compound  symmetry  case  theory  remark  interstitial Ar–vacancy binding energy without zero-point correction (positive = attractive) [eV]  interstitial Ar–vacancy binding energy including zero-point energy (positive = attractive) [eV]
hafnium nitride (HfN)  Fm3̄m  one Ar atom captured by the N monovacancy, Ar adjacent to 6 Hf and 12 N  DFT-r2SCAN  not checked against measurements; the small cell strains the interstitial, raising its energy  3.77  3.79